Calculated properties

According to PET-MAD-S 1.6 (machine-learned potential), Pb<sub>2</sub>SSe<sub>2</sub>Sn (P3m1, trigonal) has a lowest zone-centre optic mode frequency (negative when imaginary) of 18.79 cm-1. According to PET-MAD-S 1.6 (machine-learned potential), TaNbCN (Imm2) has a lowest zone-centre optic mode frequency (negative when imaginary) of 126.4 cm-1. At the PBEsol level, AgLi<sub>6</sub>Zn (R-3m, rhombohedral) shows a lowest zone-centre optic mode frequency (negative when imaginary) of 69.00 cm-1. At the PBE+D3(BJ) level, S<sub>5</sub>SeSn<sub>2</sub>Ta (Cm, monoclinic) shows a lowest zone-centre optic mode frequency (negative when imaginary) of 50.92 cm-1. According to PET-OMAD-S (machine-learned potential), In2AlAs2Sb (P3m1) has a lowest zone-centre optic mode frequency (negative when imaginary) of 36.14 cm-1. At the PET-OMAD-S (machine-learned potential) level, Pb4CdTe5 (I4/m) shows a lowest zone-centre optic mode frequency (negative when imaginary) of -32.65 cm-1. At the PET-OMAD-S (machine-learned potential) level, GaAl4P5 (R3m) shows a lowest zone-centre optic mode frequency (negative when imaginary) of 61.47 cm-1. At the MACE-MPA-0+D3(BJ) (machine-learned potential) level, GaIn<sub>3</sub>Se<sub>4</sub> (Cm, monoclinic) shows a lowest zone-centre optic mode frequency (negative when imaginary) of 45.35 cm-1. According to PET-MAD-S 1.6 (machine-learned potential), Al<sub>6</sub>CuRu<sub>2</sub> (C2/m, monoclinic) has a lowest zone-centre optic mode frequency (negative when imaginary) of 87.96 cm-1. At the PET-OMat-S (machine-learned potential) level, Pb<sub>2</sub>SeSnTe<sub>2</sub> (Imm2, orthorhombic) shows a lowest zone-centre optic mode frequency (negative when imaginary) of -29.53 cm-1. According to PET-MAD-S 1.6 (machine-learned potential), Cd<sub>5</sub>S<sub>2</sub>SeTe<sub>2</sub> (R3m, rhombohedral) has a lowest zone-centre optic mode frequency (negative when imaginary) of 23.47 cm-1. At the PBE level, TiTa2Si6 (C222) shows a lowest zone-centre optic mode frequency (negative when imaginary) of 102.2 cm-1. According to PBEsol, PtNi3Al4 (Cmmm) has a lowest zone-centre optic mode frequency (negative when imaginary) of 98.64 cm-1. According to MACE-MPA-0+D3(BJ) (machine-learned potential), Cr<sub>2</sub>GeSiTe<sub>6</sub> (R3, rhombohedral) has a lowest zone-centre optic mode frequency (negative when imaginary) of 64.60 cm-1. According to SevenNet-l3i5+D3(BJ) (machine-learned potential), CdCl<sub>4</sub>Mg (C2/m, monoclinic) has a lowest zone-centre optic mode frequency (negative when imaginary) of 68.33 cm-1. According to PBEsol, ReSb4 (P-1) has a lowest zone-centre optic mode frequency (negative when imaginary) of 50.45 cm-1. At the PET-OMAD-S (machine-learned potential) level, BaBiLa (Imm2, orthorhombic) shows a lowest zone-centre optic mode frequency (negative when imaginary) of 19.75 cm-1. According to PET-OMat-S+D3(BJ) (machine-learned potential), Bi<sub>2</sub>S<sub>3</sub>Sb<sub>2</sub>Te<sub>3</sub> (Cm, monoclinic) has a lowest zone-centre optic mode frequency (negative when imaginary) of 33.83 cm-1. According to PBEsol, As<sub>3</sub>Ga<sub>2</sub>In<sub>3</sub>P<sub>2</sub> (R3m, rhombohedral) has a lowest zone-centre optic mode frequency (negative when imaginary) of 34.26 cm-1. At the PET-OMat-S (machine-learned potential) level, B<sub>2</sub>Co<sub>3</sub>Fe (Fmm2, orthorhombic) shows a lowest zone-centre optic mode frequency (negative when imaginary) of 151.2 cm-1. At the PBE level, Ca4CTeI2 (C2/m) shows a lowest zone-centre optic mode frequency (negative when imaginary) of 50.65 cm-1. At the PET-OMat-S (machine-learned potential) level, PdPtSi (F-43m, cubic) shows a lowest zone-centre optic mode frequency (negative when imaginary) of 169.4 cm-1. According to PBEsol, AgCuSn (I4/mmm, tetragonal) has a lowest zone-centre optic mode frequency (negative when imaginary) of 66.40 cm-1. According to MACE-MPA-0 (machine-learned potential), lithium indate (R-3m, rhombohedral) has a lowest zone-centre optic mode frequency (negative when imaginary) of 77.04 cm-1. At the PET-OMat-S (machine-learned potential) level, AgAu<sub>2</sub>CuSn<sub>2</sub> (Immm, orthorhombic) shows a lowest zone-centre optic mode frequency (negative when imaginary) of 42.76 cm-1. According to PET-OMat-S (machine-learned potential), LiNa<sub>2</sub>Sn (P6<sub>3</sub>/mmc, hexagonal) has a lowest zone-centre optic mode frequency (negative when imaginary) of 45.77 cm-1. At the PET-OMat-S (machine-learned potential) level, CoCuAl (I4mm) shows a lowest zone-centre optic mode frequency (negative when imaginary) of 197.0 cm-1. At the PET-MAD-S 1.6 (machine-learned potential) level, CdHgTe<sub>3</sub>Zn (Imm2, orthorhombic) shows a lowest zone-centre optic mode frequency (negative when imaginary) of 26.99 cm-1. According to MEAM (force field), CoCu (P-6m2) has a lowest zone-centre optic mode frequency (negative when imaginary) of 128.6 cm-1. At the MACE-MPA-0 (machine-learned potential) level, Mo<sub>4</sub>Re (C2/m, monoclinic) shows a lowest zone-centre optic mode frequency (negative when imaginary) of 106.9 cm-1. According to PET-OMAD-S (machine-learned potential), CGe<sub>3</sub> (P3m1, trigonal) has a lowest zone-centre optic mode frequency (negative when imaginary) of 43.62 cm-1. At the rev-vdW-DF2 level, a free-standing 2D crystal of graphite (carbon) (P6<sub>3</sub>/mmc, hexagonal) (3L) shows a lowest zone-centre optic mode frequency (negative when imaginary) of 23.98 cm-1.